[optB86b-vdW] Pd2 Pt4 V1 (space group C2/m), (100) slab, 8.6-Å-thick slab: DOS near E_F (about ±0.2 eV) = 1.209 states/eV per atom
[PBEsol+DMFT] Cu1 Ir1 Mg2 O6 (space group R3): maximum long-time d-shell magnetic moment in the paramagnetic phase = 0.180 μ_B, largest instantaneous d-shell magnetic moment = 0.884 μ_B
[HSE06 hybrid DFT] Mo2 Si5 Ti4 (space group C2/c), antimony substituting for silicon (next to 4 Mo, 3 Si and 3 Ti), 1-in-20 replacement (remark: doubtful: it includes the strain energy of another functional's geometry): substitutional energy = 1.87 eV
[r2SCAN+D3(BJ)-ATM+SOC] As2 La2 Pt1 (space group P63/mmc), (10-10) slab, 15.0-Å-thick slab: DOS near E_F (about ±0.2 eV) = 0.215 states/eV per atom
[PET-MAD-S 1.6 (machine-learned potential)] Ga3 N2 P1 (space group I-4m2), neutral gallium monovacancy (next to 2 N and 2 P), 30-atom host supercell, chemical potentials taken from the elemental phases: formation energy = 2.24 eV
[DFT (PBEsol)] PdNi2Se2 (space group C2/m), Pt substituting for Ni, 1 in 16: DOS near E_F (about ±0.4 eV) = 0.747 states/eV per atom
[MS-B86bl] ordered In0.625Ga0.375Te (space group I4/mmm), neutral indium monovacancy (site 1 of 2), cell size N_atoms = 32: DOS near E_F (about ±0.4 eV) = 0.379 states/eV per atom
[r2SCAN meta-GGA] Al1 As4 Ga7 P4 (space group R3m), neutral arsenic monovacancy (site 3 of 4), cell size N_atoms = 48: maximum atom-resolved spin moment = 0.110 μ_B
[r2SCAN+SOC] Al3 Rh2 (space group P-3m1) (remark: doubtful: it includes the strain energy of another functional's geometry): formation energy per atom = -0.88 eV atom⁻¹
[r2SCAN meta-GGA] TaWMoP3 (space group P-6m2), Nb substituting for Ta (site 1 of 2), 1 in 6: cell parameter a = 3.257 Å, cell length c = 19.43 Å, average distance from the dopant site to its 6 nearest neighbors = 2.525 Å, relative variation of the volume per atom = 0.061 %
[PET-OMat-S (machine-learned potential)] Ga3 S4 (space group I41/amd), zinc substituting for gallium (4-fold site), 1-in-12 replacement: substitutional energy = -0.83 eV
[OFR2] dihafnium sulfide (Hf2S) (space group P63/mmc), rhenium substituting for hafnium, 1-in-16 replacement: DOS near E_F (about ±0.4 eV) = 0.342 states/eV per atom
[EAM (force field)] Mo3 Ta1 (space group Fm-3m), (110) slab, 6.7-Å-thick slab: γ_surf = 2.21 J/m2
[DFT (PBEsol)] gadolinium niobate (GdNbO4) (space group I41/a), (101) slab, 9.4-Å-thick slab: average nearest-neighbor distance = 1.942 Å, height difference between the highest and lowest nuclei in the film = 8.541 Å, minimum atomic pair distance r_min = 1.824 Å
[r2SCAN+D4] In2Ga4Te5Se, As substituting for Te (site 3 of 5) in a sheet, 1 in 15 (remark: doubtful): WF = 5.28 eV
[MACE-MPA-0 (machine-learned potential)] Y8CTe3S3 (space group R-3m), neutral H interstitial, 30-atom cell, from the pure elements: formation energy = -0.61 eV
[r2SCAN meta-GGA] MgFe2 (space group Fd-3m), neutral Fe-on-Mg antisite, 24-atom cell: DOS near E_F (about ±0.4 eV) = 0.769 states/eV per atom, spin polarisation of the electronic states near the Fermi level = -56.68 %, total magnetization of the cell = 43.9 μ_B, maximum atom-resolved spin moment = 3.111 μ_B
[HSE06 hybrid DFT] Ag2 Cu1 In4 (space group C2/m), (110) slab, 8.1-Å-thick slab: WF = 3.97 eV
[rVV10] Mo2 Nb2 O11 (space group R-3m), sheet, 2 monolayers: cleavage energy E_cl = 0.50 J/m2
[HSE06 hybrid DFT] Ba1 Cr1 S3 (space group P63/mmc), (10-10) slab, 11.4-Å-thick slab: calculated energy gap = 0.00 eV
[r2SCAN+D3(BJ)] Nb1 S2 Se2 Sn1 (space group P-3m1), neutral sulfur antisite on the selenium site, 24-atom host supercell, chemical potentials taken from the elemental phases: formation energy = -0.39 eV
[r2SCAN+rVV10] PdNiF6 (space group R-3), Pt substituting for Ni, 1 in 4: substitutional energy = 3.13 eV
[r2SCAN meta-GGA] Ag2 S6 Te1 V3 (space group P-62m), copper substituting for silver, 1-in-6 replacement: cell parameter a = 5.525 Å, cell length c = 7.983 Å, average distance from the dopant site to its 2 nearest neighbors = 2.447 Å, relative variation of the volume per atom = -0.883 %
[HSE06 hybrid DFT] As1 Hg1 Sb1 Sn3 (space group P21/m), (001) slab, 8.9-Å-thick slab (remark: doubtful): WF = 4.21 eV